DFT results

## amorphous SiO2 with 4.1 OH per nm², reaction O-H* + HfCpCl3 → O-Hf(C5H5)Cl2* + HCl (HfCpCl3 = trichloro(cyclopentadienyl)hafnium), 1.45 nm² cell, gas at 10 Pa
transition-state theory on HSE06-D3(BJ)//r2SCAN+rVV10 results
remark: r2SCAN+rVV10 missed its lab check on sticking probabilities; a lower path may exist; one patch of a glass that a learned potential made; the slab has a lower form
activation energy for reaction out of the adsorbed state from the Arrhenius equation at 250 °C: 0.53 eV
log10[k(250 °C)/s⁻¹] for the adsorbed precursor state reacting: 7.5
log10(k_−1/s⁻¹) for the reverse step at 250 °C: 7.3
log10 of the reactive sticking coefficient at 250 °C: -1.3